Simulation summary

* Mg2InSc3Cu6 in Immm: MS-PBEl (remark: doubtful: it includes the strain energy of another functional's geometry) energy of formation -0.27 eV/atom
* BaSbO3 in R3: HSE06 energy of formation -1.92 eV/atom
* GaAl₂N₂P in P2₁, no. 4: SCAN (remark: doubtful: it includes the strain energy of another functional's geometry) energy of formation -0.95 eV/atom
* Sr₃Sc₂Cu₂O₅Se₂ in I4/mmm, no. 139: r2SCAN energy of formation -2.64 eV/atom
* MnZnGa in P4/nmm, no. 129: LDA (remark: doubtful: it includes the strain energy of another functional's geometry) energy of formation 0.12 eV/atom
* SrPd₂GeP in I4mm, no. 107: HSE06 energy of formation -0.88 eV/atom
* ordered AlSe₀.₇₅S₀.₂₅ in Cm, no. 8: rVV10 energy of formation -0.79 eV/atom
* PtAg₅ in P4/mmm, no. 123: HSE06 (remark: doubtful: it includes the strain energy of another functional's geometry) energy of formation -0.01 eV/atom